With DFT (PBEsol), we obtain for InScAl3N5 (space group R3m) (uniaxial strain ε = -1.2% along [0001]) an energy relative to the unstrained cell of 1.720 meV/atom and a uniaxial stress, positive in tension of -3.755 GPa.
With vdW-DF3-opt2, we obtain for Ga2S2Se (space group I41md) a volume of 24.5 Å³/atom.
Calculations on MgCdGe2As4 (space group I-4) (uniaxial strain ε = -1% along [100]) with PET-OMat-S (machine-learned potential) (remark: without LO-TO splitting) yield a highest zone-center phonon of 281 cm-1.
With r2SCAN meta-GGA, we obtain for Sn2GeSiO8 (space group C2/m) (remark: without LO-TO splitting) a highest zone-center phonon of 833 cm-1.
With r2SCAN meta-GGA, we obtain for CaNiCuSi2 (space group I-4m2) a formation energy of -0.52 eV/atom.
With HSE06 hybrid DFT, we obtain for SrCd5 (space group P6/mmm) (remark: without LO-TO splitting) a highest zone-center phonon of 133 cm-1.
With optPBE-vdW, we obtain for K4Li4Te3Se (space group Pm) a formation energy of -1.16 eV/atom.
Calculations on A15 Mo3Ir (uniaxial strain ε = -2% along [111]) with PET-OMat-S (machine-learned potential) yield an energy relative to the unstrained cell of 3.525 meV/atom and a uniaxial stress, positive in tension of -3.463 GPa.